Simulation summary

We ran DD-RSH-CAM on a Zr<sub>Ta</sub> center in BiTa<sub>2</sub>K<sub>3</sub>O<sub>9</sub> (P-3m1, #164) (substituted fraction x = 1/4) (remark: doubtful) and found that its net spin moment of the cell is 1 μB. We ran r2SCAN+rVV10 on a neutral Cl<sub>i</sub> center in SnClBr (Pnma, #62) (simulation box of 24 atoms) (remark: doubtful) and found that its net spin moment of the cell is 0.333 μB and its largest spin moment on one atom is 0.070 μB. We ran r2SCAN+D3(BJ)-ATM on a Bi<sub>Te</sub> center in AgSrTeF (P4/nmm, #129) (substituted fraction x = 1/8) (remark: doubtful) and found that its net spin moment of the cell is 0.333 μB and its largest spin moment on one atom is 0.093 μB. We ran r2SCAN on a Pb<sub>Nb</sub> center in monoclinic NbInO<sub>4</sub> (substituted fraction x = 1/4) and found that its net spin moment of the cell is 1 μB and its largest spin moment on one atom is 0.133 μB. When an In<sub>Mg</sub> center in ZnMgS<sub>2</sub> (P-4m2, #115) (substituted fraction x = 1/8) is calculated with PBEsol, the net spin moment of the cell is 0.926 μB and the largest spin moment on one atom is 0.205 μB. We ran HSE12 on a Mn<sub>V</sub> center in VNb<sub>3</sub>S<sub>6</sub> (P6<sub>3</sub>22, #182) (substituted fraction x = 1/4) and found that its net spin moment of the cell is 10.61 μB and its largest spin moment on one atom is 4.313 μB. We ran r2SCAN on a neutral F interstitial in Na2MoF6 (P-31m) (27-atom cell) and found that its net spin moment of the cell is 5 μB and its largest spin moment on one atom is 1.217 μB. We ran PBEsol on a neutral F interstitial in SrRhO6I (P312) (27-atom cell) and found that its net spin moment of the cell is 1 μB and its largest spin moment on one atom is 0.131 μB. When a Te<sub>Br</sub> center in BaHOBr (Pnma, #62) (substituted fraction x = 1/8) is calculated with r2SCAN+D4, the net spin moment of the cell is 1 μB and the largest spin moment on one atom is 0.565 μB. We ran r2SCAN on a Ru<sub>Fe</sub> center in Fe<sub>2</sub>HfSr<sub>3</sub>O<sub>9</sub> (P-3m1, #164) (substituted fraction x = 1/6) (remark: doubtful) and found that its net spin moment of the cell is 24 μB. We ran vdW-DF2 on a Sb<sub>Ti</sub> center in TiHf<sub>4</sub>S<sub>10</sub> (P-3m1, #164) (substituted fraction x = 1/4) (remark: doubtful: the moment doesn't fit the electron count, so bands are partly filled on this k-mesh) and found that its net spin moment of the cell is 0.558 μB and its largest spin moment on one atom is 0.077 μB. When a neutral Vac<sub>Sr</sub> center in Ruddlesden-Popper Al<sub>2</sub>Gd<sub>2</sub>SrO<sub>7</sub> (simulation box of 48 atoms) is calculated with r2SCAN, the net spin moment of the cell is 54 μB and the largest spin moment on one atom is 6.919 μB. When Co substituting for Ni in PdNiF6 (R-3) (1 in 4) is calculated with PBEsol, the net spin moment of the cell is 9 μB and the largest spin moment on one atom is 2.609 μB. When a neutral Vac<sub>Hg</sub> center (site 1 of 3) in Zn<sub>5</sub>Hg<sub>3</sub>S<sub>8</sub> (Pm, #6) (simulation box of 32 atoms) is calculated with r2SCAN (remark: doubtful: the moment doesn't fit the electron count, so bands are partly filled on this k-mesh), the net spin moment of the cell is 0.980 μB and the largest spin moment on one atom is 0.273 μB. When Ag substituting for Y in scheelite-type YVO4 (I41/a) (1 in 4) is calculated with r2SCAN, the net spin moment of the cell is 2 μB and the largest spin moment on one atom is 0.650 μB. When a neutral Vac<sub>In</sub> center (next to 3 As and 1 Sb) in Al<sub>3</sub>In<sub>4</sub>As<sub>4</sub>Sb<sub>3</sub> (Cm, #8) (simulation box of 42 atoms) is calculated with rMS-RPBEl (remark: doubtful), the net spin moment of the cell is 0.102 μB and the largest spin moment on one atom is 0.015 μB. We ran r2SCAN+rVV10 on a Hg<sub>Al</sub> center in AlZn<sub>2</sub>AgS<sub>4</sub> (I-42m, #121) (substituted fraction x = 1/4) (remark: doubtful) and found that its net spin moment of the cell is 0.333 μB and its largest spin moment on one atom is 0.047 μB. When As substituting for O (3-fold site) in M-YTaO4 (C2/c) (1 in 16) is calculated with OFR2, the net spin moment of the cell is 1 μB. We ran r2SCAN+rVV10 on Zn substituting for Fe in Sr2FeNbO6 (Fm-3m) (1 in 4) (remark: not the ground state) and found that its net spin moment of the cell is 14 μB and its largest spin moment on one atom is 3.856 μB. We ran r2SCAN+rVV10 on As substituting for Se (site 1 of 3) in PdSe6Cl2 (P21/c) (1 in 24) and found that its net spin moment of the cell is 1 μB and its largest spin moment on one atom is 0.401 μB. When a Cl<sub>O</sub> center in fluorite PuO<sub>2</sub> (substituted fraction x = 1/16) is calculated with r2SCAN, the net spin moment of the cell is 33 μB and the largest spin moment on one atom is 4.317 μB. When Ga substituting for Mo in wolframite-type MgMoO4 (P2/c) (1 in 4) is calculated with r2SCAN, the net spin moment of the cell is 3 μB and the largest spin moment on one atom is 0.791 μB. When a neutral Vac<sub>K</sub> center (6-fold site) in MnK<sub>4</sub>Br<sub>6</sub> (R-3c, #167) (simulation box of 44 atoms) is calculated with r2SCAN+rVV10, the net spin moment of the cell is 19 μB and the largest spin moment on one atom is 4.546 μB. When a Sn<sub>Ga</sub> center (site 2 of 2) in Ga<sub>3</sub>BP<sub>4</sub> (P-4m2, #115) (substituted fraction x = 1/12) is calculated with r2SCAN (remark: doubtful: the moment doesn't fit the electron count, so bands are partly filled on this k-mesh), the net spin moment of the cell is 0.554 μB and the largest spin moment on one atom is 0.074 μB. When a Zn<sub>V</sub> center in VMgO<sub>3</sub> (Cmcm, #63) (dopant: Zn, 25%) is calculated with r2SCAN, the net spin moment of the cell is 1 μB and the largest spin moment on one atom is 0.743 μB. We ran PBEsol on a Si<sub>N</sub> center (6-fold site) in wurtsalt ZrZnN<sub>2</sub> (substituted fraction x = 1/18) and found that its net spin moment of the cell is 1 μB and its largest spin moment on one atom is 0.240 μB. We ran r2SCAN+rVV10 on a Nb<sub>Si</sub> center in tetragonal SiS<sub>2</sub> (substituted fraction x = 1/8) and found that its net spin moment of the cell is 1 μB and its largest spin moment on one atom is 0.599 μB. We ran r2SCAN on a Br<sub>Ge</sub> center in half-Heusler PtTiGe (substituted fraction x = 1/8) (remark: doubtful: the moment doesn't fit the electron count, so bands are partly filled on this k-mesh) and found that its net spin moment of the cell is 0.751 μB and its largest spin moment on one atom is 0.091 μB. We ran PBEsol on a neutral Se interstitial in Li2MnSnSe4 (I-4) (32-atom cell) and found that its net spin moment of the cell is 0.000 μB and its largest spin moment on one atom is 4.147 μB. We ran PBEsol on Ge substituting for Al (site 3 of 4) in CdAl4As4S (R3m) (1 in 16) (remark: doubtful: the moment doesn't fit the electron count, so bands are partly filled on this k-mesh) and found that its net spin moment of the cell is 0.696 μB and its largest spin moment on one atom is 0.101 μB. We ran r2SCAN+D3(BJ) on a Nb<sub>As</sub> center (3-fold site) in alpha-As<sub>2</sub>Te<sub>3</sub> (C2/m, #12) (substituted fraction x = 1/12) (remark: doubtful: the moment doesn't fit the electron count, so bands are partly filled on this k-mesh) and found that its net spin moment of the cell is 0.758 μB and its largest spin moment on one atom is 0.631 μB. We ran PBEsol on a neutral Vac<sub>Sr</sub> center in SrLi<sub>2</sub>SiO<sub>4</sub> (I-42m, #121) (simulation box of 32 atoms) and found that its net spin moment of the cell is 2 μB and its largest spin moment on one atom is 0.162 μB.